Y2TeS [R3m]; DFT-r2SCAN; mean atomic volume 25 Å³/atom
Mo6 Ta1 [R-3m]; HSE12s; electronic density of states near the Fermi level (within about 0.2 eV) 0.348 states/eV per atom
O6 Os2 Sr1 [P-31m], +1.5% biaxial strain parallel to (0001); SevenNet-l3i5 (machine-learned potential); min. optical phonon freq. at Γ (imag. as negative) 99.91 cm-1
Cu2 Sb2 Sn1 [R-3m]; PET-OMat-S (machine-learned potential) (remark: without LO-TO splitting); top zone-centre optical mode 164 cm-1
Co2 Fe1 Sb1 [I4/mmm], ε_biax = -1.5% in the (001) plane, all other strains zero; CHGNet 0.3.0 (machine-learned potential); elastic strain energy 3.848 meV/atom; average in-plane stress (σ_xx + σ_yy)/2 (tensile > 0) -3.123 GPa
In1 O2 V1 [R-3m]; DFT-r2SCAN; mean atomic volume 13 Å³/atom
Hf1 Mg1 Pt2 [Fm-3m]; LAK; heat of formation -1.1 eV per atom
SnGe2O6 [P-31m]; DFT (LDA); elastic stiffness constant C33 291.2 GPa; elastic stiffness constant C44 127.8 GPa; ν (Hill average) 0.275; speed of sound (longitudinal, polycrystalline) 7.495 km/s; transverse elastic wave velocity in the polycrystal 4.175 km/s; Debye temperature Θ_D from the average sound velocity 638.8 K
Al2 As3 Bi1 In2 [R3m]; PET-MAD-S 1.6 (machine-learned potential); elastic stiffness constant C44 23.23 GPa; ν (Hill average) 0.300; speed of sound (longitudinal, polycrystalline) 4.082 km/s; transverse elastic wave velocity in the polycrystal 2.180 km/s; Debye temperature Θ_D from the average sound velocity 239.8 K
Cu1 Sc1 Se2 [P4/mmm]; PET-OMat-S (machine-learned potential); elastic stiffness constant C44 15.84 GPa; ν (Hill average) 0.336; speed of sound (longitudinal, polycrystalline) 4.513 km/s; transverse elastic wave velocity in the polycrystal 2.243 km/s; Debye temperature Θ_D from the average sound velocity 277.9 K
PtNO2F6 [Cmmm], at 1 GPa; HSE06+D3(BJ); highest spin moment of any atom 0.496 Bohr magnetons
K3RbAg2Sb2 [Pm]; DFT-r2SCAN; ρ 3.900 g/cc; average nearest-neighbor distance ⟨d_NN⟩ 3.155 Å; cell length a 6.625 Å; b-axis length 6.327 Å; c lattice constant 6.918 Å; lattice angle β of the conventional cell 103.6 deg